Simulation summary

r2SCAN with half a core hole run on amorphous Ga2O3, O atom (neighbours Ga at 1.87 Å (which has 5 O), Ga at 1.89 Å (5 O), Ga at 1.89 Å (4 O); 2.71 Å from the defect) at an O vacancy (charge +2; the missing O was bonded to 3 Ga; nearest metals Ga at 1.9 Å, Ga at 2.1 Å, Ga at 2.3 Å, Ga at 3.0 Å and Ga at 3.1 Å), 1 eV broadening, energy scale calibrated to ZnO's measured peak (remark: such values missed their lab check; a learned potential made the glass; includes a lasting rearrangement of the glass) finished: O K-edge onset energy (σ = 0.25 Mb) = 532.86 eV, normalized first moment of the O K-edge XAS spectrum over 528–548 eV = 539.62 eV, O K-edge XAS peak position (1st of 3 peaks) = 535.3 eV, energy of the 2nd of 3 maxima in the oxygen K-edge X-ray absorption spectrum = 537.9 eV, E_peak (O K-edge absorption, peak 3 of 3) = 540.8 eV
vdW-DF2 run on CF₃/Ir(111), clean surface, coverage 0.98 per nm², intact (remark: the same calculation in r2SCAN+rVV10 missed its lab check) finished: adsorption energy E_ads (negative = exothermic) = -2.09 eV
harmonic transition-state theory on optB88-vdW//rev-vdW-DF2 run on SiCl₂F* → SiClF* + Cl* on the Si-terminated NiSi₂(111) surface (remark: the same calculation in rev-vdW-DF2 missed its lab check on barriers) finished: log10(k1/s⁻¹), forward step, T = 200 °C = 3.2, log10(k1/s⁻¹), forward step, T = 300 °C = 4.8, log10(k1/s⁻¹), forward step, T = 400 °C = 6.0, log10 of the backward rate constant in site⁻¹ s⁻¹ at 300 °C and unit coverages = 5.7
r2SCAN+rVV10 run on Nd-substituted wurtzite AlN (25% cation-site substitution), stress-free, one quasi-random Al36Nd12N48 cell (remark: not checked against measurements) finished: lattice constant a = 3.300 Å, c-axis lattice parameter = 5.236 Å
scalar-relativistic r2SCAN run on an isolated pair of neutral C and Ag atoms, lowest electronic state found, spin-unrestricted finished: twice the total spin projection (2S_z) at 1 Å = 3, twice the total spin projection (2S_z) at 1.1 Å = 3, twice the total spin projection (2S_z) at 1.2 Å = 3, twice the total spin projection (2S_z) at 1.3 Å = 3, twice the total spin projection (2S_z) at 1.4 Å = 3, twice the total spin projection (2S_z) at 1.5 Å = 3
HSE06-D3(BJ)//r2SCAN+rVV10 run on amorphous SiO₂ surface bearing 4.1 OH groups per nm², reaction O-H* + Mo(cht)(CO)3 → O-Mo(CO)3(cht·H)* (Mo(cht)(CO)3 = tricarbonyl(cycloheptatriene)molybdenum) at a full inhibitor layer of trimethoxy(propyl)silane (bound by Si(nPr)(OMe)3 + H* → SiC5H13O2* + CH4O; 2.8 per nm²), less one molecule per cell,, 1.45 nm² cell (remark: not checked against measurements; one patch of a glass that a learned potential made; the slab has a lower form) finished: E(adsorbed products) − E(separated reactants) = -0.31 eV
HSE06 on r2SCAN geometries run on amorphous In-Zn oxide (In:Zn = 1:1), O atom (bonded to 2 In and 2 Zn; 2.98 Å from the defect) at an O vacancy (charge 0; the missing O was bonded to 2 In and 1 Zn; nearest metals In at 1.7 Å, Zn at 1.7 Å, In at 1.8 Å, Zn at 3.4 Å and Zn at 3.5 Å) (remark: such values missed their lab check; a learned potential made the glass) finished: oxygen-17 quadrupolar coupling C_Q = 1.53 MHz
ωB97X-D3(BJ) run on gaseous Rh(CO)3, name: tricarbonylrhodium finished: net atomic charge of rhodium in the Hirshfeld scheme = 0.12 e, lowest carbonyl ligand Hirshfeld charge q(CO) = -0.05 e, Hirshfeld charge of the most positive CO ligand = -0.03 e, Hirshfeld spin population ρ_spin(Rh) = 0.64, lowest CO ligand spin population (Hirshfeld) = 0.05, highest Hirshfeld spin population on one carbonyl ligand = 0.15